HfO2 [Pca21], Ti on Hf's site, charge +1, spin 1/2, about C1 symmetry by r²SCAN on HSE06 geometries (remark: a lower, rearranged state exists; the electron may be partly the host's own) -> total hafnium spin population -0.02 electrons, total oxygen spin population 1.06 electrons, total titanium spin population -0.03 electrons